B3LYP-D4/C-PCM with no outer waters run on [Ru(C7H5O2)(H2O)5]²⁺(aq), octahedral, doublet, ligand bound by 1 carboxyl O; ligand, in any protonation state: benzoate finished: bond length from Ru to the ligand's carboxyl O = 1.977 Å, shortest bond length from Ru to water = 2.036 Å, longest bond length from Ru to water = 2.105 Å